Simulation summary

DyCoSi [No. 62]; r2SCAN; density 8.37 g/cm³; decomposition energy (negative if stable) 42 meV atom⁻¹; electronic density of states at the Fermi level N(EF) 0.65 per eV per atom
SrCdO₂ [No. 62]; r2SCAN; density 6.37 g/cm³; decomposition energy (negative if stable) -8 meV atom⁻¹; cohesive energy 4.25 eV atom⁻¹
Pt₂Te₃ [No. 166]; r²SCAN+rVV10; density 10.66 g/cm³; decomposition energy (negative if stable) -2 meV atom⁻¹; cohesive energy 4.33 eV atom⁻¹; electronic density of states at the Fermi level N(EF) 0.26 per eV per atom
delafossite CuGaO2 [R-3m]; r2SCAN; density 6.27 g/cm³; decomposition energy (negative if stable) -14 meV atom⁻¹; cohesive energy 4.58 eV atom⁻¹ [experiment: density 6.034 g/cm³ (X-ray)]